Computed values

Sc3In3HfSe8 (R-3m)
functional: r²SCAN+rVV10
stiffness matrix element C11: 89.0 GPa
stiffness matrix element C12: 21.9 GPa
stiffness matrix element C13: 20.2 GPa
stiffness matrix element C33: 69.1 GPa
stiffness matrix element C44: 24.3 GPa
stiffness matrix element C14: -8.5 GPa

Hf6 N8 Sc1 (Fm-3m)
functional: DFT (r2SCAN)
K_0: 254 GPa